First-principles data

BH2N(C(CH3)(NCH3))(CH3)* → BHN(C(CH3)(NCH3))(CH3)* + H* on the Ru(0001) surface | rev-vdW-DF2 (remark: this method missed its lab check; a lower, chelated state may have been missed) | barrier height from the adsorbed reactant to the transition state: 0.16 eV
the reaction SiH3N(CH3)2* → SiH2N(CH3)2* + H* on Ni/Si-terminated NiSi(111) precovered with 1.9 (Cp) per nm², 1.54 nm² cell | optB88-vdW//rev-vdW-DF2 (remark: the same calculation in rev-vdW-DF2 missed its lab check on clean surfaces' barriers; an adsorbed state may be short-lived; the saddle has no imaginary mode on a rigid slab; the saddle is mainly another motion than the bond's breaking) | barrier height from the adsorbed reactant to the transition state: 0.15 eV
the reaction Co(acac)2* → Co(CH3C(O)CHC(CH2)O)(acac)* + H* on Si-terminated CoSi2(111) precovered with 6.1 Co per nm², 1.49 nm² cell, acac: acetylacetonate | r2SCAN+rVV10//rev-vdW-DF2 (remark: the same calculation in rev-vdW-DF2 missed its lab check on clean surfaces' barriers; may include the slab's own magnetism; may be bound too weakly, as this method favours another spin) | barrier height from the adsorbed reactant to the transition state: 0.79 eV
surface reaction CH3N* → CH3* + N* over θ-CuAl2(101) (Al/Cu termination) | optB88-vdW//rev-vdW-DF2 (remark: the same calculation in rev-vdW-DF2 missed its lab check) | barrier height from the adsorbed reactant to the transition state: 1.88 eV
Si3H8* scission to SiH3SiHSiH3* + H* on Si-terminated IrSi (011) (axis convention b < a < c) precovered by 8.9 Cl nm⁻², periodic surface cell of 1.57 square nanometres | rev-vdW-DF2 (remark: this method missed its lab check on clean surfaces' barriers) | barrier height from the adsorbed reactant to the transition state: 0.64 eV
elementary step *N2H4 → 2 *NH2 on Mo(110) in the presence of 4.5 preadsorbed N(CH3)2 species per nm², periodic surface cell of 1.12 square nanometres | RPBE//rev-vdW-DF2 (remark: the layer rearranges into a higher form than its reference, and a lower one may exist; the barrier may be too high, as the path starts above the reactants' lowest state; the reactant is unbound in this method, so this means little) | barrier height from the adsorbed reactant to the transition state: 1.26 eV
bond cleavage in adsorbed SiBr3N(CH3)2 yielding SiBr2N(CH3)2* + Br* on the Mo/Si termination of tetragonal MoSi2(110) | RPBE//rev-vdW-DF2 (remark: an adsorbate has partly split; further bonds break past the saddle) | barrier height from the adsorbed reactant to the transition state: 0.42 eV
*Ir(CH2CHCH2)3 → *Ir(CH2CHCH2)2(CH2CCH2) + *H on Ir(111) predosed with oxygen to 7.4 atoms nm⁻², periodic surface cell of 1.61 square nanometres | RPBE//rev-vdW-DF2 (remark: the barrier may be far too high, as the path may not begin at the reactant's lowest pose; the reactant is unbound in this method, so this means little) | barrier height from the adsorbed reactant to the transition state: 1.00 eV
reaction Si3H8* → SiH3SiH2* + SiH3* on Si-terminated NiSi2(111) precovered with 1.7 PF3 per nm², periodic surface cell of 1.15 square nanometres | rev-vdW-DF2 (remark: this method missed its lab check on clean surfaces' barriers; only an estimate, as no saddle converged) | barrier height from the adsorbed reactant to the transition state: 0.82 eV | transition-state destabilisation relative to the clean surface, both energies referenced to the gas (positive = less stable): -0.10 eV
*RuF5 → *RuF4 + *F on the Al/Ru-terminated RuAl(110) facet | r2SCAN+rVV10//rev-vdW-DF2 (remark: the same calculation in rev-vdW-DF2 missed its lab check; the energy of spin polarization is rev-vdW-DF2's; it probably has a faster way to split; the slab's lower magnetic state isn't used; further bonds break past the saddle) | barrier height from the adsorbed reactant to the transition state: 0.13 eV | ETS − E(gas-phase reactant): -5.42 eV
the reaction Hhfac* → hfac* + H* on Al/Cu-terminated η2-CuAl(001) (axes b < c < a), Hhfac: hexafluoroacetylacetone (enol), hfac: hexafluoroacetylacetonate | optB88-vdW//rev-vdW-DF2 (remark: the same calculation in rev-vdW-DF2 missed its lab check; the surface itself rearranges) | barrier height from the adsorbed reactant to the transition state: 0.64 eV | ETS − E(gas-phase reactant): -2.57 eV
bond scission of adsorbed SiHCl that gives SiCl* and H* on rhodium (100) | r2SCAN+rVV10//rev-vdW-DF2 (remark: the same calculation in rev-vdW-DF2 missed its lab check; the saddle is mainly another motion than the bond's breaking) | barrier height from the adsorbed reactant to the transition state: 0.37 eV
reaction Ni(Me-amd)2* → Ni(CH3NC(CH3)NCH2)(Me-amd)* + H* on Al-terminated Ni2Al3(10-11), Me-amd: N,N'-dimethylacetamidinate | r2SCAN+rVV10//rev-vdW-DF2 (remark: the same calculation in rev-vdW-DF2 missed its lab check; the barrier may be too low, as DFT didn't follow the whole path) | barrier height from the adsorbed reactant to the transition state: 1.50 eV | ETS − E(gas-phase reactant): -4.14 eV
H transfer to the surface (SiH4* → SiH3* + H*) on the Si-terminated Mo3Si(110) slab with a preadsorbed I layer of 6.7 atoms nm⁻², periodic surface cell of 1.35 square nanometres | r2SCAN+rVV10//rev-vdW-DF2 (remark: the same calculation in rev-vdW-DF2 missed its lab check on clean surfaces' barriers; an adsorbed state may be short-lived; the layer rearranges into a higher form than its reference, and a lower one may exist) | barrier height from the adsorbed reactant to the transition state: 0.86 eV
dissociation of adsorbed SiH3Cl into adsorbed SiH3 and Cl on the Si-terminated C54-TiSi2(111) surface precovered with 3.7 N(CH3)2/nm², periodic surface cell of 1.36 square nanometres | RPBE//rev-vdW-DF2 (remark: an adsorbed state may be short-lived; it may split as it lands; the layer rearranges into a higher form than its reference, and a lower one may exist; the reactant is unbound in this method, so this means little) | barrier height from the adsorbed reactant to the transition state: 1.30 eV
the reaction CHCHC* → CHC* + CH* on Al-terminated D023-ZrAl3(110) | RPBE//rev-vdW-DF2 | barrier height from the adsorbed reactant to the transition state: 1.45 eV
surface reaction SiH3N(CH3)2* → N(CH3)2* + SiH3* over Si-terminated tetragonal WSi2(112) pre-covered by 14.5 Si atoms per square nanometre, periodic surface cell of 1.24 square nanometres | r2SCAN+rVV10//rev-vdW-DF2 (remark: the same calculation in rev-vdW-DF2 missed its lab check on clean surfaces' barriers; the search may have missed a lower arrangement of the layer) | barrier height from the adsorbed reactant to the transition state: 0.55 eV | ETS − E(gas-phase reactant): -0.72 eV | transition-state destabilisation relative to the clean surface, both energies referenced to the gas (positive = less stable): 0.01 eV
reaction Al(CH3CH(CH2)CH3)3* → Al(CH3CH(CH2)CH3)2* + CH3CH(CH2)CH3* on Al/Sc-terminated Al3Sc(111) precovered with 2.5 CH3CH(CH2)CH3 per nm², periodic surface cell of 2.03 square nanometres | optB88-vdW//rev-vdW-DF2 (remark: the same calculation in rev-vdW-DF2 missed its lab check on clean surfaces' barriers) | barrier height from the adsorbed reactant to the transition state: 0.37 eV | transition-state destabilisation relative to the clean surface, both energies referenced to the gas (positive = less stable): 0.27 eV
the reaction SiI2CH3* → SiICH3* + I* on Si-terminated Mo5Si3(110) | optB88-vdW//rev-vdW-DF2 (remark: the same calculation in rev-vdW-DF2 missed its lab check) | barrier height from the adsorbed reactant to the transition state: 0.18 eV
the reaction cyclo[C(CH2)CHCHCHCH]* → cyclo[C(CH)CHCHCHCH]* + H* on Hf/N-terminated HfN(100) | optB88-vdW//rev-vdW-DF2 (remark: the same calculation in rev-vdW-DF2 missed its lab check) | barrier height from the adsorbed reactant to the transition state: 1.75 eV | ETS − E(gas-phase reactant): -1.69 eV
SiCl2F2* → SiClF2* + Cl* step on ZrSi2(021) with Si termination and axes c < a < b | r2SCAN+rVV10//rev-vdW-DF2 (remark: the same calculation in rev-vdW-DF2 missed its lab check; DFT didn't follow the whole path) | barrier height from the adsorbed reactant to the transition state: 0.33 eV | ETS − E(gas-phase reactant): 0.01 eV
reaction Al(CH3CH(CH2)CH3)3* → Al(CH3CH(CH2)CH3)2* + CH3CH(CH2)CH3* on Al/Ni-terminated NiAl(110) precovered with 1.2 acac per nm², 1.64 nm² cell, acac: acetylacetonate | r2SCAN+rVV10//rev-vdW-DF2 (remark: the same calculation in rev-vdW-DF2 missed its lab check on clean surfaces' barriers; the saddle has no imaginary mode on a rigid slab) | barrier height from the adsorbed reactant to the transition state: 0.23 eV | ETS − E(gas-phase reactant): -1.26 eV
TaI5* → TaI4* + I* on the Si-terminated TaSi2(10-12) surface with 6.5 CH3/nm² preadsorbed, periodic surface cell of 1.53 square nanometres | optB88-vdW//rev-vdW-DF2 (remark: the same calculation in rev-vdW-DF2 missed its lab check on clean surfaces' barriers; the surface itself rearranges; an adsorbed state may be short-lived) | barrier height from the adsorbed reactant to the transition state: 0.29 eV
reaction Co(iPr-amd)2* → Co(CH3CH(CH2)NC(CH3)NCH(CH3)CH3)(iPr-amd)* + H* on Co/Si-terminated CoSi(100) precovered with 2.6 CH3 per nm², 1.56 nm² cell, iPr-amd: N,N'-diisopropylacetamidinate | rev-vdW-DF2 (remark: this method missed its lab check on clean surfaces' barriers; a bond is so stretched that an adsorbate may be little more than its pieces) | barrier height from the adsorbed reactant to the transition state: 1.01 eV